DFT results

Task: estimate the r2SCAN result for a Zn atom (bonded to 4 O; 3.41 Å from the defect) at interstitial H (charge -1; as H on metal; nearest metals Ga at 1.6 Å, Zn at 2.0 Å, Ga at 2.7 Å, Ga at 2.8 Å and Zn at 3.0 Å) in amorphous InGaZnO4 (cooled at 3 K/ps) (remark: such values missed their lab check; a learned potential made the glass; usually not the lowest form at this charge; the sign means little, as η is near 1).
Answer: ⁶⁷Zn quadrupolar coupling constant C_Q -32.3 MHz and ηQ 0.93